DFT results

Ba2Cu3S5 (#65), +3% biaxial strain in the (001) plane by DFT (PBEsol) -> mean atomic volume 24.0 A^3/atom
Ni4AlAs3 (#187) by r2SCAN meta-GGA -> a 3.621 angstrom, c 9.810 angstrom, volumetric mass density 7.252 g/cm³, mean NN distance 2.394 angstrom
full-Heusler LuPd2Sn, +1.5% shear strain between [001] and [110] by HSE06 hybrid DFT -> DOS near EF (about ±0.2 eV) 0.344 states/eV per atom, ⟨vF⟩ 7.300 10⁵ m/s, E_strained − E_unstrained 0.289 meV atom⁻¹, shear stress 0.521 GPa
Na2Ga2O2SSe (#6) by r2SCAN meta-GGA -> E_f -1.57 eV per atom
LaAuO2 (R-3m), at 4 GPa by HSE06 hybrid DFT -> calculated lowest direct bandgap 3.751 eV
ZrSn2S4Se2 (Cm), +1.5% biaxial strain in the (010) plane, other dimensions held by PET-OMat-S+D3(BJ) (machine-learned potential) (remark: without LO-TO splitting) -> highest phonon wavenumber at q = 0 (without LO–TO splitting) 316 1/cm
SrMn2C2 (I4/mmm) by HSE06 hybrid DFT -> DOS near EF (about ±0.2 eV) 0.197 states/eV per atom, spin polarization near the Fermi level -36.16 %, G_VRH 61.13 GPa, Young's modulus (Voigt–Reuss–Hill average) 156.2 GPa, elastic modulus C11 286.0 GPa, elastic modulus C12 72.88 GPa
LiAlC2O6 (#148) by DFT-LDA -> E_f -2.26 eV per atom
CaLa2Hg3 (#123) by r2SCAN+SOC -> DOS near EF (about ±0.2 eV) 0.917 states/eV per atom
W2RuNi (#123) by DFT-LDA -> lowest ω_opt(Γ) (< 0 if imaginary) 110.8 1/cm
YNb2B6 (#191) by OFR2 -> DOS near EF (about ±0.2 eV) 0.237 states/eV per atom
Au2InSn (#6) by MACE-MPA-0 (machine-learned potential) -> G_VRH 9.88 GPa, Young's modulus (Voigt–Reuss–Hill average) 28.15 GPa, Poisson's ratio (Voigt–Reuss–Hill average) 0.424, speed of sound (longitudinal, polycrystalline) 2.531 km s⁻¹, polycrystalline shear wave velocity 0.919 km s⁻¹, Debye temperature from elastic constants 110.5 K